Computed values

Si (silicon) [Fd-3m], ordered substitutional alloy with Bi occupying 1/16 of the Si sites, charge-neutral Si15Bi cell with F-43m symmetry, sheared on the (111) plane in the [11-2] direction, remaining stresses relaxed to zero; PBEsol; true shear stress (at 1.4% shear strain) 0.46 GPa; true shear stress (at 3.5% shear strain) 1.06 GPa; true shear stress (at 7% shear strain) 1.84 GPa; true shear stress (at 10.5% shear strain) 2.46 GPa; true shear stress (at 14% shear strain) 3.28 GPa; true shear stress (at 17.5% shear strain) 4.09 GPa
AlN (aluminum nitride) [P6_3mc], ordered substitutional alloy with Si occupying 1/8 of the Al sites, wurtzite-type, uncharged Al7SiN8 cell in space group P3m1, under pure shear stress along [-12-10] on (10-10), remaining stresses relaxed; RPBE; true shear stress (at 1.4% shear strain) 1.47 GPa; true shear stress (at 3.5% shear strain) 3.63 GPa; true shear stress (at 7% shear strain) 6.96 GPa; true shear stress (at 10.5% shear strain) 9.82 GPa; true shear stress (at 14% shear strain) 12.3 GPa; true shear stress (at 17.5% shear strain) 14.4 GPa
CoSi2 (cobalt disilicide) [Fm-3m], fluorite structure, (001)[100] shear, other stress components relaxed; r2SCAN (remark: past the first instability in r2SCAN); true shear stress (at 10.5% shear strain) 7.69 GPa; true shear stress (at 14% shear strain) 8.75 GPa; true shear stress (at 15.8% shear strain) 9.09 GPa; true shear stress (at 17.5% shear strain) 9.29 GPa; true shear stress (at 21% shear strain) 10.9 GPa; true shear stress (at 24.5% shear strain) 12.1 GPa
Cu (copper) [Fm-3m], sheared along [001] on (110), cell otherwise free to relax; PBEsol; true shear stress (at 1.4% shear strain) 1.30 GPa; true shear stress (at 3.5% shear strain) 3.24 GPa; true shear stress (at 7% shear strain) 6.37 GPa; true shear stress (at 10.5% shear strain) 9.24 GPa; true shear stress (at 14% shear strain) 11.8 GPa; true shear stress (at 17.5% shear strain) 14.0 GPa